Formula & System & Functional & Remark & ν̃_harm [1/cm] & ν$_{anh}$ (Morse estimate) [1/cm] & Vibrational wavenumber in the harmonic approximation with hydrogen exchanged for deuterium [1/cm] \\
\hline
α-cristobalite SiO$_2$(101) surface with 4.9 single silanol groups per nm² & band of the O-H stretch of OH bonded to Si (one mode per cell) at the reacting site after the step O-HfI3* + H2O → O-HfI2(OH)* + HI (earlier: HfI4 binds at O-H and loses I as HI), A$_{cell}$ = 1.6 nm² & r2SCAN+rVV10 & such values missed their lab check in r2SCAN+rVV10; the product may have lower forms & 3814 & 3627 & 2778 \\